Simulation summary

CCSD(T)//ωB97X-D3(BJ) run on gas-phase dissociative electron attachment e⁻ + AlH(NMe2) → AlH⁻ + NMe2 (remark: not checked against measurements) finished: thermodynamic threshold energy at 0 K = 2.31 eV
r²SCAN run on monoclinic HfO2 in P21/c, As on Hf's site, net spin 1 μB at charge -2 and 0 μB at charge -3 (remark: one charge is never the lowest (negative U); the same atoms are lower as another defect; such values missed their lab check) finished: Franck–Condon shift dFC in charge state -2, from the geometry of charge state -3 = 1.16 eV, Huang–Rhys factor in charge state -2, starting from the geometry of charge state -3 = 40, energy of the effective phonon mode at charge -2, 1D configuration coordinate for the -2/-3 transition = 24 meV, Franck–Condon shift dFC in charge state -3, from the geometry of charge state -2 = 1.05 eV, Huang–Rhys factor in charge state -3, starting from the geometry of charge state -2 = 32, energy of the effective phonon mode at charge -3, 1D configuration coordinate for the -2/-3 transition = 27 meV
r2SCAN+rVV10//rev-vdW-DF2 run on reaction CpH* → (Cp)* + H* on Al/Ni-terminated NiAl(110) precovered with 6.4 Al(CH3) per nm², 0.94 nm² cell (remark: the same calculation in rev-vdW-DF2 missed its lab check on clean surfaces' barriers; the layer rearranges into a higher form than its reference, and a lower one may exist; it binds differently on the clean surface) finished: ETS(covered) − ETS(clean), both relative to the gas phase = 2.10 eV
r2SCAN+rVV10 run on clean Si0.25Ge0.75(001)-2×1, band of the Si-H stretch of SiH3 bonded to Si (the lower in wavenumber of 2 such; one mode per cell) at the reacting site after the step Si2H6(g) → Si2H5* + H* (at the two atoms of one dimer (bare Si and bare Si)), 2.5 nm² cell (remark: the product may have lower forms) finished: d_avg of the bonds involved in the stretching mode = 1.513 Å, interatomic force constant along the bond axis, from the Cartesian Hessian = 13.2 eV/Å²